## (100)-oriented MgCd$_{3}$Se$_{4}$ surface in P$\bar{4}$3m
r2SCAN+rVV10 results
surface energy: 0.60 J/m²

## SmCuCd in P$\bar{6}$2m
HSE results
remark: 4f levels left out
calculated band gap: 0.00 eV

## NpAl$_{4}$ in Imma
r²SCAN results
bulk modulus: 82 GPa

## ZnBe$_{3}$O$_{4}$ in I$\bar{4}$2m, Na interstitial defect
r²SCAN results
remark: with one Be atom pushed out of its site
volume that one added Na atom takes up: 21.4 Å³

## Na3MoO4 in P-1
r2SCAN+U results
volume: 12.0 Å³ per atom

## Cu$_{2}$HgSiTe$_{3}$S in Cm, H interstitial defect
the study of a defect (r2SCAN+rVV10, against HSE06's band edges) results
defect's formation energy in mid-gap, under the growth that favours it: 1.54 eV

## Ba$_{2}$NiZr$_{3}$F$_{20}$ in P1
r²SCAN results
density: 4.10 g/cm³
energy above competing phases: 55 meV/atom
cohesive energy: 5.31 eV/atom

## (105)-oriented Cu$_{4}$FeSe$_{4}$ surface in I$\bar{4}$2m
r²SCAN results
work function: 5.50 eV

## Pb$_{3}$SnTe$_{4}$ in Pm$\bar{3}$m
r2SCAN+rVV10 results
elongation of the equilibrium shape: 1
flatness of the equilibrium shape: 1
share of the equilibrium shape on its main form of face: 53 %
mean surface energy of the equilibrium shape: 0.38 J/m²
formation energy of a 5 nm particle: -0.330 eV per atom
sphericity of the equilibrium shape: 0.932

## Ta$_{3}$W$_{6}$Mo in P4/mmm
r²SCAN results
volume: 16.4 Å³ per atom

## (112)-oriented ZrCo$_{2}$B$_{2}$ surface in I4/mmm, spin-paired calculation
r²SCAN results
work function: 4.56 eV

## wurtzite boron monophosphide
a search for surface states (r2SCAN) results
calculated semilocal surface band gap: 0.47 eV

## CuIn$_{3}$Se$_{5}$ in P1
r2SCAN+rVV10 results
energy of the cheapest swap of two unlike atoms: 0.61 eV

## LaAsS in Pnma
r²SCAN results
mean linear thermal expansion at 300 K in the full quasi-harmonic approximation by r2SCAN: 11.5 10⁻⁶/K
share of the positive part of the expansion at 300 K that modes with a negative Grüneisen parameter cancel, by r2SCAN: 0.00 %

## Tl$_{5}$Nb$_{2}$S$_{4}$Br$_{9}$ in Immm
HSE06 with spin-orbit coupling results
excess of the least direct gap over the band gap by HSE06 with spin-orbit coupling: 0.04 eV
narrowing of HSE06's band gap by spin-orbit coupling: 0.05 eV

## Pt$_{3}$Ru(SO$_{4}$)$_{4}$ in P$\bar{1}$
r²SCAN results
remark: the magnetic order is undecided
largest atomic moment: 1.28 μB
magnetisation: 0.07 T

## BiGaSe in Pnma
HSE results
calculated band gap: 0.97 eV

## Co$_{3}$Pb$_{5}$Si in C2/m
r²SCAN results
mean energy of a set of vacancies: 0.72 eV

## GdZnSi in P$\bar{6}$m2
r2SCAN+rVV10 results
energy of formation: -0.70 eV per atom

## Cu$_{3}$VTe$_{3}$Se in R3m
HSE results
net moment: 0.00 μB per atom

## La$_{2}$MgSi$_{2}$ in P4/mbm
r²SCAN results
mean energy of a set of vacancies: 2.07 eV

## ThMg$_{15}$ in P$\bar{6}$m2, O interstitial defect
r²SCAN results
binding energy of one added O atom: 4.91 eV
volume that one added O atom takes up: 6.1 Å³
change of the cell's net moment with one O atom added: 0.00 μB

## Zr2GeN in P63/mmc, dilute Cr solute
r²SCAN results
heat of solution of Cr: 0.60 eV
heat of solution of Cr at saturation: 0.66 eV
change of volume by one atom of Cr: -6.8 Å³

## LiMg3VO5 in Cm
r2SCAN+U+rVV10 results
energy of formation: -2.81 eV per atom